First-principles data

| compound | symmetry | case | functional | remark | result |
|---|---|---|---|---|---|
| LiScTe$_{2}$ (0001) | R-3m | slab: large | the study of adsorption in HSE06+D4 (starting from r2SCAN+rVV10's structures) | - | energy of adsorption of CO from the D4-corrected HSE06 hybrid functional -0.39 eV |
| HfZnAs$_{2}$ (100) | I-42d | slab: large | the study of adsorption in HSE06+D4 (starting from r2SCAN's structures) | - | energy of adsorption of CO from the D4-corrected HSE06 hybrid functional -1.12 eV |
| zinc-blende GeSi | F-43m | (110) surface, slab: large | the study of adsorption in HSE06+D4 (starting from r2SCAN's structures) | - | energy of adsorption of CO from the D4-corrected HSE06 hybrid functional -1.00 eV |
| Ag$_{2}$AlBSe$_{4}$ (110) | I-4 | - | the study of adsorption in HSE06+D4 (starting from r2SCAN's structures) | - | energy of adsorption of CO from the D4-corrected HSE06 hybrid functional -1.37 eV |
| BaHfSe$_{3}$ (130) | Cmcm | - | the study of adsorption in HSE06+D4 (starting from r2SCAN+rVV10's structures) | - | energy of adsorption of CO from the D4-corrected HSE06 hybrid functional -0.80 eV |
| BeGeP$_{2}$ (100) | I-42d | slab: large | the study of adsorption in HSE06+D4 (starting from r2SCAN's structures) | - | energy of adsorption of CO from the D4-corrected HSE06 hybrid functional -1.16 eV |
| AgCuZnSiS$_{4}$ (110) | I-4 | slab: large | the study of adsorption in HSE06+D4 (starting from r2SCAN's structures) | - | energy of adsorption of CO from the D4-corrected HSE06 hybrid functional -0.82 eV |
| Ba3Sn2O7 | I4/mmm | (001) surface | the study of adsorption in HSE06+D4 (starting from r2SCAN+rVV10's structures) | - | energy of adsorption of CO from the D4-corrected HSE06 hybrid functional -0.26 eV |
| alpha-Zn3P2 | P42/nmc | (101) surface | the study of adsorption in HSE06+D4 (starting from r2SCAN's structures) | - | energy of adsorption of CO from the D4-corrected HSE06 hybrid functional -0.33 eV |
| HfGe$_{8}$Si$_{3}$Se$_{24}$ (100) | P1 | slab: large | the study of adsorption in HSE06+D4 (starting from r2SCAN+rVV10's structures) | - | energy of adsorption of CO from the D4-corrected HSE06 hybrid functional -0.80 eV |
| BaAg$_{2}$SiSe$_{4}$ (100) | I-42m | slab: large | the study of adsorption in HSE06+D4 (starting from r2SCAN's structures) | - | energy of adsorption of CO from the D4-corrected HSE06 hybrid functional -0.40 eV |
| Li$_{2}$IrO$_{3}$ (331) | C2/m | slab: large | the study of adsorption in HSE06+D4 (starting from r2SCAN's structures) | - | energy of adsorption of CO from the D4-corrected HSE06 hybrid functional -2.49 eV |
| Pt$_{8}$PTe$_{7}$ (001) | Cm | - | the study of adsorption in HSE06+D4 (starting from r2SCAN's structures) | on one of two sides that nearly tie | energy of adsorption of CO from the D4-corrected HSE06 hybrid functional -0.26 eV; hydrogen adsorption energy minus CO adsorption energy from HSE06 with the D4 dispersion correction -0.06 eV |
| Y$_{4}$Pt$_{9}$Al$_{24}$ (100) | Amm2 | - | the study of adsorption in HSE06+D4 (starting from r2SCAN's structures) | on one of two sides that nearly tie | energy of adsorption of CO from the D4-corrected HSE06 hybrid functional -0.83 eV |
| AgTiTaO5 | C2/m | (001) surface, slab: large | the study of adsorption in HSE06+D4 (starting from r2SCAN's structures) | - | energy of adsorption of CO from the D4-corrected HSE06 hybrid functional -0.36 eV |
| Re$_{2}$TcI$_{9}$ (010) | P2$_{1}$/m | slab: large | the study of adsorption in HSE06+D4 (starting from r2SCAN+rVV10's structures) | - | energy of adsorption of CO from the D4-corrected HSE06 hybrid functional -0.56 eV |
| Li$_{2}$Ba$_{2}$AsP (101) | Pmmn | slab: large | the study of adsorption in HSE06+D4 (starting from r2SCAN's structures) | - | energy of adsorption of CO from the D4-corrected HSE06 hybrid functional -0.75 eV |
| Ca$_{2}$BeZn$_{3}$P$_{4}$ (001) | P2$_{1}$/m | - | the study of adsorption in HSE06+D4 (starting from r2SCAN's structures) | - | energy of adsorption of CO from the D4-corrected HSE06 hybrid functional -0.79 eV |
| BeGeAs2 | I-42d | (110) surface, slab: large | the study of adsorption in HSE06+D4 (starting from r2SCAN's structures) | - | energy of adsorption of CO from the D4-corrected HSE06 hybrid functional -0.90 eV |
| Na$_{2}$CuIn$_{3}$Hf$_{3}$S$_{12}$ (001) | P-1 | slab: large | the study of adsorption in HSE06+D4 (starting from r2SCAN+rVV10's structures) | - | energy of adsorption of CO from the D4-corrected HSE06 hybrid functional -0.96 eV |
| Li2ThTe3 | Fddd | (010) surface, slab: large | the study of adsorption in HSE06+D4 (starting from r2SCAN's structures) | - | energy of adsorption of CO from the D4-corrected HSE06 hybrid functional -0.64 eV |
| CuZn$_{2}$BS$_{4}$ (102) | I-42m | slab: large | the study of adsorption in HSE06+D4 (starting from r2SCAN's structures) | - | energy of adsorption of CO from the D4-corrected HSE06 hybrid functional -0.71 eV |
| BeSnP$_{2}$ (010) | Pna2$_{1}$ | slab: large | the study of adsorption in HSE06+D4 (starting from r2SCAN+rVV10's structures) | - | energy of adsorption of CO from the D4-corrected HSE06 hybrid functional -0.69 eV |
| KNb$_{8}$O$_{14}$ (011) | P2/m | - | the study of adsorption in HSE06+D4 (starting from r2SCAN's structures) | - | energy of adsorption of CO from the D4-corrected HSE06 hybrid functional -1.11 eV |
| Cu$_{2}$O (111) | Pn-3m | - | the study of adsorption in HSE06+D4 (starting from r2SCAN's structures) | - | energy of adsorption of CO from the D4-corrected HSE06 hybrid functional -1.47 eV; energy of adsorption of H$_{2}$O from the D4-corrected HSE06 hybrid functional -1.07 eV; CO adsorption energy minus H$_{2}$O adsorption energy using HSE06 with Grimme's D4 dispersion correction -0.40 eV |
| AgAl$_{2}$Br$_{8}$ (110) | C2/m | - | the study of adsorption in HSE06+D4 (starting from r2SCAN+rVV10's structures) | - | energy of adsorption of CO from the D4-corrected HSE06 hybrid functional -0.14 eV |
| CuZn$_{2}$AlS$_{4}$ (001) | P-42m | - | the study of adsorption in HSE06+D4 (starting from r2SCAN's structures) | - | energy of adsorption of CO from the D4-corrected HSE06 hybrid functional -0.33 eV |
| MgZnF$_{4}$ (010) | Cmmm | - | the study of adsorption in HSE06+D4 (starting from r2SCAN's structures) | - | energy of adsorption of CO from the D4-corrected HSE06 hybrid functional -0.51 eV |
| Na$_{2}$PaBr$_{6}$ (110) | Pnnm | slab: large | the study of adsorption in HSE06+D4 (starting from r2SCAN+rVV10's structures) | - | energy of adsorption of CO from the D4-corrected HSE06 hybrid functional -0.34 eV |
| NiTa$_{2}$O$_{6}$ (110) | P4$_{2}$/mnm | slab: large | the study of adsorption in HSE06+D4 (starting from r2SCAN's structures) | - | energy of adsorption of CO from the D4-corrected HSE06 hybrid functional -0.80 eV |
| Cu$_{2}$MgSn$_{3}$S$_{8}$ (0001) | R-3m | slab: large | the study of adsorption in HSE06+D4 (starting from r2SCAN+rVV10's structures) | - | energy of adsorption of CO from the D4-corrected HSE06 hybrid functional -0.65 eV |
| Cu2Zn3SiS6 | C2 | (001) surface, slab: large | the study of adsorption in HSE06+D4 (starting from r2SCAN's structures) | - | energy of adsorption of CO from the D4-corrected HSE06 hybrid functional -0.73 eV |